When cubic InNSr3 (Pm-3m, No. 221) is calculated with r²SCAN+rVV10, the first-neighbor distance r(Sr–N) is 2.63 Å and the first-neighbor distance r(Sr–In) is 3.72 Å.
When tetragonal H8IN4P (P4/nbm, No. 125) is calculated with r²SCAN+rVV10, the ab-plane hole mass is 8.8 m_0 and the hole effective mass along c is 0.64 m_0.